compound & case & theory & remark & result \\
\hline
amorphous Si₃₆N₂₂C₂₈H₅₄ (SiCN:H, [H] = 39 at.%) & reaction Si-N + H2S → Si-SH + H-N of one molecule with one Si-N bond, at one 1.71 Å bond picked for a low transition state, with the attacked Si bonded to 4 N, and the leaving N to 1 H and 2 Si at angles of 112° and 127° to the bond, in the product & r2SCAN+rVV10 & the glass is a bond-switching model; the attacked bond doesn't fully break; the product is barely a minimum & d(Si–N) between the attacked and leaving atoms 1.85 Å; distance between the attacked Si and the S of the molecule 2.54 Å; distance d(S–H) between the molecule's S and the H being transferred 2.34 Å; distance between the leaving N and the transferred H 1.03 Å \\
amorphous SiBCN with 8% H (modelled as Si28B24N54C8H10) & reaction Si-N + H2 → Si-H + H-N of one molecule with one Si-N bond, at one 1.75 Å bond picked as typical, with the attacked Si bonded to 4 N, and the leaving N to 1 B and 2 Si at angles of 109° and 129° to the bond, in the product & r2SCAN+rVV10 & the glass is a bond-switching model; other bonds change too; the attacked bond doesn't fully break & d(Si–N) between the attacked and leaving atoms 1.93 Å; internuclear distance r between the target silicon and the molecule's hydrogen atom that attacks it 1.62 Å; d(H_attacking–H_transferred) 3.01 Å; distance between the leaving N and the transferred H 1.04 Å \\
amorphous Si₄₆N₃₂C₂₆H₂₈ (SiCN:H, [H] = 21 at.%) & reaction Si-N + NH3 → Si-NH2 + H-N of one molecule with one Si-N bond, at one 1.81 Å bond picked as typical, with the attacked Si bonded to 3 N and 1 C, and the leaving N to 3 Si at angles of 113° and 121° to the bond, at the transition state & r2SCAN+rVV10 & the glass is a bond-switching model; other bonds change too; the search may have missed a lower form & d(Si–N) between the attacked and leaving atoms 2.05 Å; distance between the attacked Si and the N of the molecule 2.53 Å; distance d(N–H) between the molecule's N and the H being transferred 2.01 Å; distance between the leaving N and the transferred H 1.03 Å \\
hydrogenated silicon nitride glass (SiN:H, H atomic fraction 20%) represented by Si₄₄N₆₂H₂₆ & reaction Si-N + NH3 → Si-NH2 + H-N of one molecule with one Si-N bond, at the product geometry, for one 1.75 Å bond chosen as representative, which had 4 N around the attacked Si and 3 Si around the leaving N, at 116° and 125° to the bond & r2SCAN+rVV10 & the glass is a bond-switching model; the attacked bond doesn't fully break & d(Si–N) between the attacked and leaving atoms 1.95 Å; distance between the attacked Si and the N of the molecule 1.86 Å; distance d(N–H) between the molecule's N and the H being transferred 2.65 Å; distance between the leaving N and the transferred H 1.03 Å \\
Si₄₀O₄₀N₁₈C₁₀H₁₄ model of amorphous SiOCN with 11 at.% hydrogen & reaction Si-N + NH3 → Si-NH2 + H-N of one molecule with one Si-N bond, at one 1.77 Å bond picked as typical, with the attacked Si bonded to 1 O, 2 N and 1 C, and the leaving N to 3 Si at angles of 107° and 122° to the bond, with the molecule beside it, before it reacts & r2SCAN+rVV10 & the glass is a bond-switching model; other bonds change too & d(Si–N) between the attacked and leaving atoms 1.77 Å; distance between the attacked Si and the N of the molecule 3.22 Å; distance d(N–H) between the molecule's N and the H being transferred 1.04 Å; distance between the leaving N and the transferred H 1.63 Å \\
Si₃N₄ with an amorphous structure & reaction Si-N + NH3 → Si-NH2 + H-N of one molecule with one Si-N bond, molecule adsorbed but not yet reacted at one 1.74 Å bond chosen as representative, with 4 N around the target Si and 3 Si around the leaving N, at 118° and 124° to the bond & r2SCAN+rVV10 & a learned potential made the glass; other bonds change too & d(Si–N) between the attacked and leaving atoms 1.75 Å; distance between the attacked Si and the N of the molecule 4.92 Å; distance d(N–H) between the molecule's N and the H being transferred 1.06 Å; distance between the leaving N and the transferred H 5.58 Å \\
silicon-rich a-SiN:H ([H] = 13 at.%, cell composition Si₅₂N₅₆H₁₆) & reaction Si-N + H2 → Si-H + H-N of one molecule with one Si-N bond, at one 1.79 Å bond picked for a low transition state, with the attacked Si bonded to 2 N and 2 Si, and the leaving N to 3 Si at angles of 112° and 115° to the bond, in the product & r2SCAN+rVV10 & the glass is a bond-switching model; the attacked bond doesn't fully break & d(Si–N) between the attacked and leaving atoms 2.07 Å; internuclear distance r between the target silicon and the molecule's hydrogen atom that attacks it 1.56 Å; d(H_attacking–H_transferred) 1.88 Å; distance between the leaving N and the transferred H 1.03 Å \\
Si₂N₂O with an amorphous structure & reaction Si-N + HBr → Si-Br + H-N of one molecule with one Si-N bond, at one 1.75 Å bond picked as typical, with the attacked Si bonded to 2 O and 2 N, and the leaving N to 3 Si at angles of 131° and 132° to the bond, with the molecule beside it, before it reacts & r2SCAN+rVV10 & a learned potential made the glass & d(Si–N) between the attacked and leaving atoms 1.76 Å; distance between the attacked Si and the Br of the molecule 3.32 Å; distance d(Br–H) between the molecule's Br and the H being transferred 1.43 Å; distance between the leaving N and the transferred H 2.63 Å \\